* aqueous half-reaction [Ru(NH3)(H2O)5]⁴⁺ + e⁻ ⇌ [Ru(NH3)(H2O)5]³⁺: ωB97M-V/SMD//B3LYP-D4 with no outer waters and a literature proton hydration energy (remark: this method missed its lab check; the method's mean absolute error on like measurements is 0.49 V) standard reduction potential E° versus the standard hydrogen electrode 3.20 V
* amorphous TiO₂ with 4.1 OH per 100 Å² of surface, reaction MoCl5 → MoCl4* + Cl* at a full inhibitor layer of butanethiol (bound by BuSH + OH* → C4H9S* + H2O; 2.7 per nm²), 1.46 nm² periodic slab, gas held at 10 Pa: transition-state theory on r2SCAN+rVV10 (remark: not checked against measurements; from a constrained structure, not a true saddle; one patch of a glass that a learned potential made; the product can fall back, so it assumes a further step that takes 1 s; with estimated vibrations) log10(net TOF / s⁻¹) at 250 °C, without competing reactions -6.1, log10(net TOF / s⁻¹) at 400 °C, without competing reactions -7.5, log10(net TOF / s⁻¹) at 550 °C, without competing reactions -8.7
* neutral S atom interacting with a neutral Ti atom in vacuum, most stable electronic state found, E = 0 for the dissociated atoms: scalar-relativistic Hartree-Fock (remark: not checked against measurements) pair interaction energy at an interatomic distance of 0.45 Å 1046.7 eV, pair interaction energy at an interatomic distance of 0.5 Å 787.1 eV, pair interaction energy at an interatomic distance of 0.6 Å 473.0 eV, pair interaction energy at an interatomic distance of 0.7 Å 304.2 eV, pair interaction energy at an interatomic distance of 0.8 Å 191.8 eV, pair interaction energy at an interatomic distance of 0.9 Å 119.0 eV
* amorphous mixed oxide of indium, gallium and zinc in the atomic proportions 1:3:2, O atom (bonded to 1 In, 1 Ga and 1 Zn at 1.85 to 2.11 Å), non-defective cell, melt-quench realization 2: HSE06 on r2SCAN geometries (remark: such values missed their lab check; a learned potential made the glass) C_Q (e²qQ/h) of ¹⁷O 5.08 MHz
* migration of the H atom from a deeper site toward the Si-terminated (011) surface of IrSi, axes b < a < c, the most weakly bound atom of an adsorbed layer of 10.2 H atoms/nm² (8 per cell), with the others left on the surface, from its most stable site up to 2.15 Å deep to that on the surface, no tunneling: rev-vdW-DF2 + harmonic transition-state theory (remark: not checked against measurements) log10 k (k in s⁻¹) at 200 °C 11.4, log10 k (k in s⁻¹) at 300 °C 11.7, log10 k (k in s⁻¹) at 400 °C 11.9
* clean Si(001)-2×1, strained by +1.5% in its plane, reaction SiH2Cl2(g) → SiHCl2* + H* (dissociative adsorption) at the two atoms of one dimer (bare Si and bare Si), 2.44 nm² cell: rev-vdW-DF2//r2SCAN+rVV10 (remark: r2SCAN+rVV10 missed its lab check on barriers) barrier height referenced to the adsorbed state 0.17 eV, transition-state energy relative to the separated reactants -0.19 eV, reverse barrier 2.01 eV, overall energy barrier (largest rise from any state to a later one) 0.17 eV
* reaction Cu(CH3CH(CH2)CH3)* + H* → Cu* + CH3CH(CH3)CH3* on Al-terminated θ-CuAl2(001): r2SCAN+rVV10//rev-vdW-DF2 (remark: the same calculation in rev-vdW-DF2 missed its lab check; a lower minimum lies just before the saddle) E_act vs. separately adsorbed reactants 0.57 eV
* Cl on O's site in amorphous In-Ga-Zn oxide (In:Ga:Zn = 2:3:1), at an O site originally bonded to Ga at 1.83 Å, In at 2.01 Å, In at 2.33 Å: HSE06 hybrid DFT (remark: a learned potential made the glass; not checked against measurements; one site in one model; the ion has left its site, so it's more like an interstitial near a neutral vacancy) (+/-) level's depth below the conduction band minimum -0.03 eV